am-InGaZnO4 with a surface OH concentration of 6.9 per nm², surface Ga atom (bonded to 3 O, and to Cl of the adsorbate; 1.3 Å below the adsorbate-free surface's top heavy atom) beside reacted Si2Cl6 (split into Cl5Si2 (on O) and Cl (on Ga)), surface coverage 0.86 nm⁻² / PBEsol ΔSCF on r2SCAN+rVV10 geometries (remark: its lab check passed, but had no case like this; one small patch, and a learned potential made the glass; the surface is metastable, as it has a lower form; other products may be lower) / ΔBE(Ga 2p3/2) vs. the substrate peak: 0.72 eV